{"formula": "monoclinic ZrO2", "sg": "P21/c", "case": "Mg on Zr's site next to Nb on Zr's site, charge -2, spin 1/2, about C1 symmetry, nucleus: Nb with 7 O at 1.99 to 2.28 Å, part of the defect and with the most spin", "xc": "DD-PBE0 on HSE06 geometries", "remark": "not checked against measurements", "nuclear quadrupole coupling constant for niobium-93 [MHz]": 125}